Compound	Symmetry	experiment	Method	Formation energy [eV/atom]
indium monoiodide	Cmcm	formation enthalpy = -116.4 kJ/mol (298 K)	r²SCAN0	-0.59